Calculated properties

Crystal	Symmetry	Method	DFT-PBE0 energy gap E_g [eV]
SiP₄O₁₂	#60	PBE0	8.41
SrCaW2O8	I-4	PBE0	6.65